Computed values

Rb4AuICl2 (P2/m), neutral Au vacancy, 32-atom cell; HSE06; calculated largest energy gap near the Fermi level: 3.035 eV; calculated energy of the lowest unoccupied state relative to the highest occupied state: 0.556 eV; net spin magnetic moment per cell: 1 μ_B; highest spin moment of any atom: 0.009 μ_B
(100) tetragonal CoNi4Si10 surface (I4/m), d_slab = 8.5 Å; HSE06; E_vac − EF: 4.9 eV
triclinic Ag3Au3Sn4Sb4 (P-1); PET-MAD-S 1.6 (machine-learned potential); B0: 65 GPa
rhombohedral Mg2IrCuO6 (R3), Ni replacing Cu (Ni_Cu), substituted fraction x = 1/4; r²SCAN (remark: doubtful: the cells may be in different spin or electronic states, so their differences needn't come from the stated change); ΔE_sub: -2.1 eV
HfZrVSe6 (R3); r2SCAN+rVV10 (remark: doubtful: the cells may be in different spin or electronic states, so their differences needn't come from the stated change); total magnetic moment per atom: 0.1 μ_B/atom
cubic TaRhCu4 (F-43m); r2SCAN+rVV10; formation enthalpy: -0.2 eV/atom
monoclinic Rb2Te5 (C2/m), neutral Te vacancy (V_Te) (3-fold site), rubidium-rich, 28 atoms/cell; PET-OMAD-S (machine-learned potential); formation energy: 0.0 eV
(110) tetragonal Sc5MnCu4 surface (P4/mmm), d_slab = 6.7 Å; r²SCAN; D(E) averaged from about 0.2 eV below to about 0.2 eV above EF: 0.888 states/eV per atom; highest spin moment of any atom: 3.869 μ_B
rhombohedral Sn4SbP2 (R-3m), Bi replacing Sn (Bi_Sn) (6-fold site), substituted fraction x = 1/16; rev-vdW-DF2; D(E) averaged from about 0.4 eV below to about 0.4 eV above EF: 0.339 states/eV per atom
trigonal Cs3NaMo2O8 (P-3m1), neutral He interstitial (He_i), periodic cell with 28 atoms; HSE06; calculated largest energy gap near the Fermi level: 6.179 eV; calculated energy of the lowest unoccupied state relative to the highest occupied state: 6.179 eV
Nb2MnRu3 (P4/mmm); r²SCAN; total magnetic moment per atom: 0.8 μ_B/atom
monoclinic Hf2Zr4CO2 (C2/m); PBEsol; D(E) averaged from about 0.4 eV below to about 0.4 eV above EF: 0.795 states/eV per atom; Voigt–Reuss–Hill shear modulus: 73.66 GPa; E_VRH: 193.7 GPa; maximum phonon frequency at Γ (simulation cell): 571.7 1/cm; mixing enthalpy with respect to P-31m Zr6CO2 and P-31m Hf6CO2: -1.620 meV/atom; ν_VRH: 0.315